Computed values

formula; symmetry; case; expt.; functional; remark; result
Mo3WS2Se4Te2; P3m1, no. 156; -; -; GAM; doubtful: it includes the strain energy of another functional's geometry; formation energy per atom -0.15 eV/atom
MoTi2CN2; I4mm, no. 107; under an applied pressure of 8 GPa; -; OFR2; -; mean density of states in a window of roughly ±0.4 eV centred on EF 0.429 states/eV per atom
cubic double perovskite TaAlSr2O6; -; -; -; r2SCAN meta-GGA; -; effective mass of electrons 0.84 m₀
Ga6S2OSe6; Imm2; -; -; r2SCAN meta-GGA; -; V/N 23.8 A^3/atom
PbBi2S4; R-3m; -1% biaxial strain in the (0001) plane; unstrained PbBi2S4 (galenabismuthite, Pnma): density = 7.04 g/cm³ (298 K, specific gravity); r2SCAN+rVV10; -; "unit cell dimension a 4.023 angstrom; lattice parameter c 38.84 angstrom; density 6.896 g/cm3; mean distance to the closest neighbouring atom 2.816 angstrom; distance from sulfur to the closest atom in its first coordination shell 2.723 angstrom; largest S–ligand distance in the first coordination shell 2.979 angstrom"
In3CuAg4; P3m1, no. 156; -; -; HSE06 hybrid DFT; doubtful: it includes the strain energy of another functional's geometry; formation energy per atom 0.03 eV/atom
beta-SnS; Cmcm, no. 63; -; SnS (α, orthorhombic): smallest direct gap = 1.3 eV; r2SCAN0+SOC; -; calculated smallest valence-to-conduction band gap at the same k-point 1.856 eV
AlPtLaGe; Cmcm, no. 63; -; -; DFT (PBEsol); -; "unit cell dimension a 4.299 angstrom; b-axis lattice constant 17.87 angstrom; lattice parameter c 4.304 angstrom; density 8.710 g/cm3; mean distance to the closest neighbouring atom 2.669 angstrom"
C4H6N4O3S2; P-1, no. 2; -; -; HSEsol; -; calculated smallest valence-to-conduction band gap at the same k-point 4.465 eV
Sn2AlFe3; P6/mmm, no. 191; -; -; WC; -; calculated electronic band gap 0.00 eV
C2H4N2Te2; P21/c, no. 14; at the lattice parameters of C2H4N2Se2; -; DFT-LDA; doubtful; directionally averaged hole effective mass (harmonic mean) 0.754 m₀
Bi2Cu3K2Rb; R-3m, no. 166; -; -; r2SCAN meta-GGA; -; incompressibility 20 GPa
Ni5Pt2Co; I4/mmm, no. 139; -0.75% [001] uniaxial strain; -; DFT (PBEsol); -; average lateral strain 0.283 %
NbBi2KSe6; C2/m, no. 12; -; -; LC-ωPBE; doubtful; calculated smallest valence-to-conduction band gap at the same k-point 5.106 eV
TaNb2Ru8Co; Cm; -; -; MACE-MPA-0 (machine-learned potential); -; incompressibility 257 GPa
Li3AsO4; P-43n; -; -; LAK; -; optical transition energy (median) 11.41 eV